{"compound": "Sr4Ca4MgAg3", "space_group": "P1, #1", "method": "PBEsol", "remark": "doubtful: the cell and its end members may not have kept one structure", "ΔH_mix relative to SrCaAg (C2/m) and SrCaMg (C2/m) [meV atom⁻¹]": 8.670}